DFT results

electron-induced dipolar dissociation (DD) of an isolated CuO molecule into Cu⁺ and O⁻ was studied in CCSD(T)//ωB97X-D3(BJ) (remark: not checked against measurements), where its thermodynamic threshold (T = 0 K) equals 9.18 eV.
A C atom (bonded to 3 H and N; one of 6 alike) of intact adsorbed Sn(NMe2)4 on bare RuAl(110) (coverage 1.00 per nm²) was studied in RPBE ΔSCF on r²SCAN+rVV10 geometries (remark: not checked against measurements; partly dissociated, with a bond stretched by over 18%; at best metastable, as a reacted form is lower), where its C 1s binding energy shift with respect to C bound to 3 H and one N in gas-phase TDMASn after adding the work function of the adsorbate-free surface equals -1.23 eV.
Within PBEsol ΔSCF on r²SCAN+rVV10 geometries, an O atom (bonded to H and Si, and to Ru of the surface) of intact adsorbed SiMe3(OH) on adsorbate-free Ru(0001) (adsorbed at a surface density of 0.99 × 10¹⁴ per cm²) (remark: its lab check passed, but had no case like this) is found to have a binding energy of the O 1s photoemission line (zero at the Fermi level, calibrated using one measured line) of 532.34 eV.
The reaction O-VOCl2* + H2O → O-VOCl(OH)* + HCl (co-reactant's ligand exchange; following O-H* + VOCl3 → O-VOCl2* + HCl; the grafted V is bonded to one O of the surface) on SiO2(101) surface (α-cristobalite) bearing 4.9 OH/nm² as single silanols (A = 1.63 nm² per surface cell) was studied in r²SCAN+rVV10, where its q_Bader of the reacting V atom at the TS equals 2.21 e and its q_Bader of the reacting Cl atom at the TS equals -0.60 e.